{"formula": "tetragonal MgGa2S4 (magnesium thiogallate)", "sg": "P-42m", "xc": "DFT (r2SCAN)", "bulk modulus [GPa]": 51}
{"formula": "tetragonal Ag2SrSi2", "sg": "I4/mmm", "xc": "DFT (r2SCAN)", "bulk modulus [GPa]": 78}
{"formula": "tetragonal CrCsF3", "sg": "I4/mcm", "xc": "r2SCAN+U", "formation energy [eV per atom]": -2.87}
{"formula": "orthorhombic AlCu3Sr4", "sg": "Pmm2", "xc": "DFT (r2SCAN)", "states at the Fermi level [per eV per atom]": 0.73}
{"formula": "NbMnB3", "sg": "Cmcm", "xc": "DFT (r2SCAN)", "mean Bader basin volume (Nb) [Å³]": 10.9, "mean Bader basin volume (Mn) [Å³]": 9.5, "mean Bader basin volume (B) [Å³]": 8.2}
{"formula": "tetragonal Zn2Sc3La", "sg": "P4/mmm", "xc": "DFT (r2SCAN)", "resistivity times mean free path along worst axis [×10⁻¹⁶ Ω m²]": 68.2}
{"formula": "monoclinic TaRbOBr2Cl2", "sg": "C2", "xc": "r2SCAN+rVV10", "electron mass within layers [m_e]": 1.8, "electron density of states mass [m_e]": 4.2, "effective density of conduction states at 300 K [per cm³]": 2.1e+20, "distance to the next conduction band [eV]": 0.33, "hole mass [m_e]": 1.5, "hole mass within layers [m_e]": 1.2}
{"formula": "orthorhombic RuCoMn14", "sg": "Cmmm", "xc": "DFT (r2SCAN)", "net magnetic moment [μB per atom]": 0.55}